First-principles data

compound	space group	system	functional	theoretical min. direct gap [eV]	experimental value
KH2PO3S	Cm	+1% biaxial strain in the (010) plane	PBE0@PBE	6.771	-
Pb1 Se1 Te1 Zn1	R3m	-	HSE06+D3(BJ)	1.589	-
Ge4 S7 Se1	P3m1	+3% biaxial strain in the (0001) plane, other dimensions held	r²SCAN+D3(BJ)	0.859	-
manganese phosphorus trisulfide	C2/m	-0.75% uniaxial strain along [010]	LDA	1.162	unstrained MnPS3 (monoclinic, C2/m): band gap = 3.0 eV
BaTiO3	Amm2	+3% biaxial strain in the (001) plane, other dimensions held	mBJ	3.352	unstrained BaTiO3 (tetragonal, P4mm): smallest direct gap = 3.13 eV (single crystal, 298 K, from k^2 extrapolation, optical absorption edge)
cubic lanthanum aluminate	Pm-3m	-1.5% uniaxial strain along [110]	WC	3.365	unstrained LaAlO3 (perovskite, R-3c): band gap = 5.6 eV
Hg5Se2Te3	I-4m2	-	PBE0	0.371	-
B1 N2 Sc1	P3m1	-	HSE06	3.290	-